{"formula": "orthorhombic Mg3Se2SnTe2", "sg": "Pmmm", "case": "+1.5% uniaxial strain along [001]", "xc": "DFT (r2SCAN)", "electronic density of states near the Fermi level (within about 0.2 eV) [states/eV per atom]": 0.044, "energy difference ΔE with respect to the unstrained lattice [meV atom⁻¹]": 1.507, "applied uniaxial stress (σ > 0 for tension) [GPa]": 1.274}
{"formula": "TiPdNi2Ge4", "sg": "Pm", "xc": "DFT (LDA)", "theoretical band-gap energy [eV]": 0.00}
{"formula": "tetragonal Co2Ir", "sg": "I4/mcm", "xc": "revPBE", "electronic density of states near the Fermi level (within about 0.4 eV) [states/eV per atom]": 1.330, "spin polarization ratio near the Fermi energy [%]": -37.69, "maximum spin magnetic moment on a single atom [Bohr magnetons]": 1.748}
{"formula": "orthorhombic CaO6SrTi2", "sg": "Cmmm", "case": "+2% biaxial strain in the (001) plane", "xc": "DFT (PBE)", "theoretical band-gap energy [eV]": 1.78}
{"formula": "trigonal BP2Sb", "sg": "P3m1", "xc": "DFT (LDA)", "electronic density of states near the Fermi level (within about 0.4 eV) [states/eV per atom]": 0.221}
{"formula": "tetragonal Fe6NiPd", "sg": "P4/mmm", "case": "-4.5% biaxial strain in the (001) plane", "xc": "DFT (PBEsol)", "perpendicular strain ε⊥ along the (001) normal [%]": 8.930}
{"formula": "CrNbS4", "sg": "Cmmm", "case": "-2.25% biaxial strain in the (001) plane", "xc": "DFT (PBEsol)", "maximum distance from Cr to its first-shell neighbors [Å]": 2.300, "perpendicular strain ε⊥ along the (001) normal [%]": 2.107}
{"formula": "Sr3Re2FeO9", "sg": "P63mc", "xc": "PBE+U", "maximum spin magnetic moment on a single atom [Bohr magnetons]": 3.750}
{"formula": "trigonal CCrNNb", "sg": "P3m1", "case": "+2% biaxial strain in the (11-20) plane", "xc": "DFT (PBE)", "perpendicular strain ε⊥ along the (11-20) normal [%]": -1.249}
{"formula": "tetragonal BiNbO6Sr2", "sg": "P4/mmm", "xc": "DFT (PBE)", "electronic density of states near the Fermi level (within about 0.2 eV) [states/eV per atom]": 0.137}
{"formula": "orthorhombic BCIn3Pt3", "sg": "Amm2", "xc": "DFT (PBE)", "V/N [Å^3/atom]": 21.5}
{"formula": "orthorhombic magnesium selenate", "sg": "Cmcm", "case": "+3% biaxial strain in the (001) plane, other dimensions held", "xc": "PET-MAD-S 1.6 (machine-learned potential)", "energy difference ΔE with respect to the unstrained lattice [meV atom⁻¹]": 13.94, "average in-plane stress (tensile positive) [GPa]": 5.761}